First-principles data

Σ7 (321) symmetric tilt boundary about [$\bar{1}$11] in CsCl-type RuAl with titanium in place of ruthenium, areal solute density 1.0 atoms/nm² by DFT-r2SCAN -> closest Ti-Ru approach 2.42 Å, closest Ti-Al approach 2.67 Å, net atomic charge of the Ti solute from Bader analysis 1.27 e, extra boundary-normal displacement of the grains compared with the clean boundary (positive = expansion) 0.01 Å